At the TASK level, Si on Hf's site near the interface of amorphous HfO2 on amorphous InGaZnO4 (2.5 Å into the amorphous HfO2 from interface 2, at a site bonded to 6 O) (remark: one site in one model; a metastable level in HSE06; the glass itself may hold the carrier; includes a wider rearrangement of the stack; the same calculation in HSE06 missed its lab check) shows a (+2/+1) charge transition level above the a-InGaZnO4 VBM of 0.83 eV.
According to r2SCAN ΔSCF on r2SCAN+rVV10 geometries, a surface O atom (bonded to H and Si, and to Al of the adsorbate; donating an H bond to O; level with the adsorbate-free surface's top heavy atom) beside intact adsorbed AlMe2(OiPr) on (0001) surface of α-quartz (SiO2) with 9.7 geminal silanol groups per nm² (coverage 0.70 per nm²) (remark: its lab check passed, but had no case like this) has an O 1s core-level binding energy (CLBE, from the surface's pre-adsorption vacuum level, aligned to one measured peak) of 539.01 eV, an O 1s core-level shift with respect to the substrate line of 1.00 eV, an initial-state contribution to the O 1s core-level shift relative to the substrate peak of 0.85 eV and a relaxation contribution to the O 1s chemical shift with respect to the substrate peak of 0.15 eV.